When Cd substituting for Al (site 2 of 2) in GaAl₅N₆ in P31m (doped with 6.67% cadmium) is calculated with PBEsol (remark: doubtful), the total spin moment per cell is 0.984 μ_B.
When AlGaPSb in P3m1 is calculated with PET-OMat-S (machine-learned potential), the softest optical mode frequency at q = 0 (negative if unstable) is 52.91 cm⁻¹.
When the (001) surface of Hf2TiN3 in Immm (4.7 Å film) is calculated with MACE-MPA-0 (machine-learned potential), the surface energy per unit area is 2.73 J m-2.
We ran PW91 on Al₂AsSb in R3m and found that its calculated maximum gap around the Fermi energy is 0.363 eV and its calculated energy gap between occupied and unoccupied states is 0.363 eV.
We ran HSE06@PBE on AlGa₃In₂As₆ in Pm and found that its calculated maximum gap around the Fermi energy is 0.940 eV and its calculated energy gap between occupied and unoccupied states is 0.940 eV.
We ran rev-vdW-DF2 on a γ-Y₂Si₂O₇(010) slab (10.8 Å thin film) and found that its E_vac − E_CBM is 2.59 eV.
We ran PBEsol on a VTa₅C₆(100) slab in C2/m (13.2 Å thin film) and found that its work function Φ is 3.68 eV.
We ran r2SCAN+SOC on the (100) surface of La4N2Se3 in Pnnm (7.2 Å film) (remark: doubtful: it includes the strain energy of another functional's geometry) and found that its surface energy per unit area is 0.70 J m-2.
When Zn₂Cd₃Te₅ in Imm2 is calculated with PBE, the enthalpy of formation is -0.45 eV/atom.
We ran PBE+D3(BJ) on Al₂NP in R3m and found that its calculated energy gap between occupied and unoccupied states is 0.000 eV and its calculated maximum gap around the Fermi energy is 0.280 eV.
We ran PET-MAD-S 1.6 (machine-learned potential) on Nb2N3 in P-3m1 and found that its volume is 10.4 A^3/atom.
When CsPbBr3 in I4/mcm is calculated with HSE06@PBE, the calculated lowest direct band-gap energy E_dir is 2.512 eV.